DFT results

We ran RPBE at r²SCAN's lattice on the Al_Si–Hᵢ complex in tetragonal ZrSiO₄ (I4₁/amd) (defect charge 0, C1 point symmetry) and found that its length of the defect's H-O bond is 0.993 Å and its d(H···O) from the defect H to the closest acceptor it faces is 1.9 Å.

We ran r²SCAN on the V_Sr–Hᵢ complex in tetragonal SrTiO₃ (charge state -1, Cs symmetry) (remark: the perfect host has unstable modes in r2SCAN) and found that its length of the defect's H-O bond is 0.968 Å, its d(H···O) from the defect H to the closest acceptor it faces is 2.571 Å and its total magnetic moment (spin contribution) is 0 μ_B.

When Al on Sc's site next to interstitial H in cubic Sc2O3 (Ia-3) (charge +1, C1 symmetry) is calculated with r²SCAN, the length of the defect's H-O bond is 0.991 Å, the d(H···O) from the defect H to the closest acceptor it faces is 1.747 Å, the interatomic distance d_Al–O from the defect Al, averaged over 2 adjacent O atoms is 1.915 Å and the total magnetic moment (spin contribution) is 0 μ_B.

We ran PBEsol at r²SCAN's lattice on Ga on Al's site next to interstitial H in θ-Al2O3 (C2/m) (charge +1, C1 symmetry) and found that its shortest H–O bond length at the defect (100-site supercell, single k-point) is 1.155 Å and its d(H···O) to the closest acceptor faced by the defect H (100-site supercell, 1 k-point) is 1.263 Å.

We ran HSE06 at r²SCAN's lattice on the Hᵢ–Oᵢ complex in hexagonal La₂O₃ (P3̄m1) (defect charge +1, O site with CN = 6, C1 point symmetry) and found that its length of the defect's H-O bond is 0.967 Å, its d(H···O) from the defect H to the closest acceptor it faces is 2.076 Å and its O–O bond length at the defect is 1.435 Å.